Computed values

a-GeS2, reaction S-S + HF → S-F + H-S of one molecule with one S-S bond, at one 2.05 Å bond picked as typical, with the attacked S bonded to 1 S and 1 Ge, and the leaving S to 2 S at an angle of 107° to the bond | r2SCAN+rVV10 (remark: not checked against measurements; a learned potential made the glass) | ΔE(free molecule + empty glass → pre-reaction complex): -0.36 eV
a-InGaZnO4, reaction In-O + H2O → In-OH + H-O of one molecule with one In-O bond, for one 2.12 Å bond chosen for a low-energy transition state, attacked In bonded to 6 O, leaving O bonded to 1 Zn and 2 In at 116° and 138° to that bond | r2SCAN on r2SCAN+rVV10 geometries (remark: not checked against measurements; a learned potential made the glass; other bonds change too; the search is unsure in glasses with a metal) | ΔE(free molecule + empty glass → pre-reaction complex): -0.03 eV
hydrogenated amorphous silicon carbon nitride (SiCN:H) with 21 at.% H (model composition Si46N32C26H28), reaction Si-C + HF → Si-F + H-C of one molecule with one Si-C bond, at a representative 1.91 Å Si–C bond, with the attacked Si coordinated by 2 N and 2 C, and the leaving C by 4 Si at 98°, 118° and 137° to that bond | r2SCAN on r2SCAN+rVV10 geometries (remark: not checked against measurements; the glass is a bond-switching model; this glass's gap and easiest reactions may be those of defects) | ΔE(free molecule + empty glass → pre-reaction complex): 0.37 eV
carbon-doped oxide (SiCOH) with two CH3 for every three Si (amorphous Si27C18O45H54 model), reaction Si-O + H2 → Si-H + H-O of one molecule with one Si-O bond, a single typical 1.64 Å bond between the attacked Si (bound to 3 O, 1 C) and the leaving O (bound to 2 Si, bond angle 138°) | PBE0-D3(BJ) on r2SCAN+rVV10 geometries (remark: not checked against measurements; the glass is a bond-switching model) | ΔE(free molecule + empty glass → pre-reaction complex): -0.08 eV
low-k organosilicate glass (SiCOH) with a 1:1 CH3:Si ratio (Si22C22O33H66 supercell), reaction Si-O + HBr → Si-Br + H-O of one molecule with one Si-O bond, at one 1.64 Å bond picked for a low transition state, with the attacked Si bonded to O at 1.61, O at 1.64, O at 1.64 and C at 1.84 Å, and the leaving O to 2 Si at an angle of 127° to the bond | r2SCAN+rVV10 (remark: not checked against measurements; the glass is a bond-switching model) | ΔE(free molecule + empty glass → pre-reaction complex): -0.49 eV
hydrogenated amorphous silicon carbon nitride (SiCN:H) with 39 at.% H (model composition Si36N22C28H54), reaction Si-N + H2O → Si-OH + H-N of one molecule with one Si-N bond, representative scissile bond of 1.72 Å, attacked Si center 4-fold coordinated by N, departing N 3-fold by Si, angled 120° and 127° from that bond | rev-vdW-DF2 on r2SCAN+rVV10 geometries (remark: not checked against measurements; the glass is a bond-switching model) | ΔE(free molecule + empty glass → pre-reaction complex): -0.33 eV
a-SiO2, reaction Si-O + HF → Si-F + H-O of one molecule with one Si-O bond, for cleavage of one 1.62 Å bond selected for a low transition-state energy, where the attacked Si has 4 O neighbors and the departing O has 2 Si neighbors, with an Si–O–Si angle of 128° | rev-vdW-DF2 on r2SCAN+rVV10 geometries (remark: not checked against measurements; a learned potential made the glass) | ΔE(free molecule + empty glass → pre-reaction complex): -0.35 eV
hydrogenated amorphous silicon carbide (SiC:H) with 42% H (modelled as Si40C44H60), reaction Si-H + HCl → Si-Cl + H2 of one molecule with one Si-H bond, at one 1.49 Å bond picked for a low transition state, with the attacked Si bonded to 1 H and 3 C, and the leaving H to 1 Si | PBE0-D3(BJ) on r2SCAN+rVV10 geometries (remark: not checked against measurements; the glass is a bond-switching model) | ΔE(free molecule + empty glass → pre-reaction complex): -0.20 eV
OSG (SiCOH) with one methyl group per three Si atoms (modeled as Si30C10O55H30), reaction Si-CH3 + HCl → Si-Cl + CH4 of one molecule with one Si-CH3 bond, one bond selected for low E_product, r = 1.84 Å, θ(Si–C–X) = 111°/111°/111°, nearest neighbors of attacked Si: 3 O and 1 C, of leaving C: 3 H and 1 Si | r2SCAN on r2SCAN+rVV10 geometries (remark: not checked against measurements; the glass is a bond-switching model) | ΔE(free molecule + empty glass → pre-reaction complex): -0.23 eV
Si28B6P4O75 model of BPSG with three B and two P for every 14 Si, reaction B-O + H2O → B-OH + H-O of one molecule with one B-O bond, local geometry of one site picked for a low-energy final state: 1.36 Å bond from the attacked B (3 O ligands) to the leaving O (bound to 1 B and 1 Si, 149° apart) | r2SCAN on r2SCAN+rVV10 geometries (remark: not checked against measurements; the glass is a bond-switching model) | ΔE(free molecule + empty glass → pre-reaction complex): -0.42 eV
a-Al2SiO5, reaction Si-O + NH3 → Si-NH2 + H-O of one molecule with one Si-O bond, attack on Si in one SiO4 unit, breaking a representative 1.61 Å bond to the O that bridges 1 Si and 1 Al at 150° | rev-vdW-DF2 on r2SCAN+rVV10 geometries (remark: not checked against measurements; a learned potential made the glass; other bonds change too; the search is unsure in glasses with a metal) | ΔE(free molecule + empty glass → pre-reaction complex): 1.54 eV
fluorinated silicate glass (SiOF) containing 7 at.% F (Si36F8O68 cell), reaction Si-F + H2 → Si-H + HF of one molecule with one Si-F bond, single 1.58 Å bond chosen as typical, d(Si–F) = 1.58 Å and d(Si–O) = 1.60, 1.61, 1.61 Å at the attacked Si, leaving F coordinated to 1 Si | r2SCAN+rVV10 (remark: not checked against measurements; the glass is a bond-switching model) | ΔE(free molecule + empty glass → pre-reaction complex): -0.11 eV
OSG (SiCOH) with a Si-CH2-Si to Si-O-Si ratio of 1:3 (Si32C16O48H32 cell), reaction Si-O + H2 → Si-H + H-O of one molecule with one Si-O bond, a single 1.62 Å bond, picked for its low product energy, between the attacked Si (bound to 4 O) and the leaving O (bound to 2 Si, bond angle 162°) | r2SCAN on r2SCAN+rVV10 geometries (remark: not checked against measurements; the glass is a bond-switching model) | ΔE(free molecule + empty glass → pre-reaction complex): 0.00 eV
a-Ta2O5, reaction Ta-O + H2 → Ta-H + H-O of one molecule with one Ta-O bond, representative scissile bond of 2.05 Å, attacked Ta center 6-fold coordinated by O, departing O 3-fold by Ta, angled 108° and 124° from that bond | rev-vdW-DF2 on r2SCAN+rVV10 geometries (remark: not checked against measurements; a learned potential made the glass; the search is unsure in glasses with a metal) | ΔE(free molecule + empty glass → pre-reaction complex): 0.60 eV
a-Si2N2O, reaction Si-O + H2 → Si-H + H-O of one molecule with one Si-O bond, scissile bond of 1.63 Å chosen to give a low-energy transition structure, attacked Si center bearing 3 O and 1 N, departing O 2-fold coordinated by Si with a bond angle of 120° | PBE0-D3(BJ) on r2SCAN+rVV10 geometries (remark: not checked against measurements; a learned potential made the glass) | ΔE(free molecule + empty glass → pre-reaction complex): -0.14 eV
amorphous hydrogenated silicon-rich nitride (SiN:H) with 13 atomic percent hydrogen (simulation cell Si52N56H16), reaction Si-H + HF → Si-F + H2 of one molecule with one Si-H bond, at one 1.48 Å bond picked as typical, with the attacked Si bonded to 1 H, 2 N and 1 Si, and the leaving H to 1 Si | PBE0-D3(BJ) on r2SCAN+rVV10 geometries (remark: not checked against measurements; the glass is a bond-switching model) | ΔE(free molecule + empty glass → pre-reaction complex): -0.69 eV
amorphous phosphosilicate with a 1:8 phosphorus-to-silicon atom ratio (represented by Si32P4O74), reaction P-O + HCl → P-Cl + H-O of one molecule with one P-O bond, attack on P in one PO4 unit, breaking a representative 1.56 Å bond to the O that bridges 1 P and 1 Si at 144° | PBE0-D3(BJ) on r2SCAN+rVV10 geometries (remark: not checked against measurements; the glass is a bond-switching model) | ΔE(free molecule + empty glass → pre-reaction complex): -0.45 eV
a-MgSiO3, reaction Si-O + NH3 → Si-NH2 + H-O of one molecule with one Si-O bond, local environment of one typical 1.61 Å bond: 4 O around the attacked Si, 1 Si and 3 Mg around the departing O, with angles of 82°, 99° and 113° to the bond at the latter | PBE0-D3(BJ) on r2SCAN+rVV10 geometries (remark: not checked against measurements; a learned potential made the glass; other bonds change too; the search is unsure in glasses with a metal) | ΔE(free molecule + empty glass → pre-reaction complex): 0.74 eV
a-HfSiO4, reaction Si-O + H2O → Si-OH + H-O of one molecule with one Si-O bond, at a typical Si–O–Si linkage of 140°, breaking bond 1.62 Å, target Si bonded to 4 O, leaving O to 2 Si | PBE0-D3(BJ) on r2SCAN+rVV10 geometries (remark: not checked against measurements; a learned potential made the glass; other bonds change too; the search is unsure in glasses with a metal) | ΔE(free molecule + empty glass → pre-reaction complex): -1.15 eV
amorphous SiOCN with 11 at.% H (Si40O40N18C10H14 model), reaction Si-C + NH3 → Si-NH2 + H-C of one molecule with one Si-C bond, one representative 1.86 Å bond forming angles of 109°, 110° and 112° at C, with 2 O, 1 N and 1 C substituents on the attacked Si and 2 H and 2 Si on the leaving C | rev-vdW-DF2 on r2SCAN+rVV10 geometries (remark: not checked against measurements; the glass is a bond-switching model) | ΔE(free molecule + empty glass → pre-reaction complex): -0.52 eV
a-HfO2, reaction Hf-O + H2O → Hf-OH + H-O of one molecule with one Hf-O bond, at one representative 2.2 Å Hf–O bond, attacked Hf coordinated by 6 O, leaving O by 4 Hf at 99°, 102° and 105° to that bond | r2SCAN on r2SCAN+rVV10 geometries (remark: not checked against measurements; a learned potential made the glass; other bonds change too; the search is unsure in glasses with a metal) | ΔE(free molecule + empty glass → pre-reaction complex): -1.03 eV
amorphous As2Se3, reaction As-Se + H2O → As-OH + H-Se of one molecule with one As-Se bond, at one 2.4 Å bond picked for a low transition state and for a low product, with the attacked As bonded to 3 Se, and the leaving Se to 2 As at an angle of 86° to the bond | rev-vdW-DF2 on r2SCAN+rVV10 geometries (remark: not checked against measurements; a learned potential made the glass) | ΔE(free molecule + empty glass → pre-reaction complex): 0.71 eV
amorphous SiBCN with 8% H (modelled as Si28B24N54C8H10), reaction B-C + H2O → B-OH + H-C of one molecule with one B-C bond, at one 1.61 Å bond picked as typical, with the attacked B bonded to 2 N and 1 C, and the leaving C to 1 B and 3 Si at angles of 102°, 110° and 132° to the bond | PBE0-D3(BJ) on r2SCAN+rVV10 geometries (remark: not checked against measurements; the glass is a bond-switching model; this glass's gap and easiest reactions may be those of defects) | ΔE(free molecule + empty glass → pre-reaction complex): -0.64 eV
a-Zn2SiO4, reaction Zn-O + H2O → Zn-OH + H-O of one molecule with one Zn-O bond, for cleavage of one typical Zn–O bond of length 2.07 Å, Zn center bound to 5 O, departing O bound to 1 Si and 3 Zn, angles at O of 96°, 117° and 121° to the bond | PBE0-D3(BJ) on r2SCAN+rVV10 geometries (remark: not checked against measurements; a learned potential made the glass; other bonds change too; the search is unsure in glasses with a metal) | ΔE(free molecule + empty glass → pre-reaction complex): 0.59 eV
a-Ta3N5, reaction Ta-N + H2O → Ta-OH + H-N of one molecule with one Ta-N bond, at one representative 2.09 Å Ta–N bond, attacked Ta coordinated by 5 N, leaving N by 4 Ta at 97°, 99° and 148° to that bond | r2SCAN+rVV10 (remark: not checked against measurements; a learned potential made the glass; other bonds change too; the search is unsure in glasses with a metal) | ΔE(free molecule + empty glass → pre-reaction complex): -0.60 eV
silicon (amorphous, hydrogenated, 10 at.% H, cell formula H12Si108), reaction Si-Si + HF → Si-F + H-Si of one molecule with one Si-Si bond, at one 2.43 Å bond picked for a low product, with the attacked Si bonded to 4 Si, and the leaving Si to 4 Si at angles of 62°, 91° and 119° to the bond | PBE0-D3(BJ) on r2SCAN+rVV10 geometries (remark: not checked against measurements; a learned potential made the glass; some cells of the glass have a lower form) | ΔE(free molecule + empty glass → pre-reaction complex): 0.03 eV
amorphous Na2Si2O5, reaction Na-O + H2O → Na-OH + H-O of one molecule with one Na-O bond, at one 2.33 Å bond picked as typical, with the attacked Na bonded to 5 O, and the leaving O to 1 Si and 3 Na at angles of 94°, 101° and 113° to the bond | r2SCAN+rVV10 (remark: not checked against measurements; a learned potential made the glass; other bonds change too; the search is unsure in glasses with a metal) | ΔE(free molecule + empty glass → pre-reaction complex): -0.89 eV
amorphous SiO2 with one OH group to six Si (modelled as Si36O75H6), reaction Si-O + HCl → Si-Cl + H-O of one molecule with one Si-O bond, at one 1.61 Å bond picked for a low product, with the attacked Si bonded to 4 O, and the leaving O to 2 Si at an angle of 141° to the bond | rev-vdW-DF2 on r2SCAN+rVV10 geometries (remark: not checked against measurements; the glass is a bond-switching model) | ΔE(free molecule + empty glass → pre-reaction complex): -0.12 eV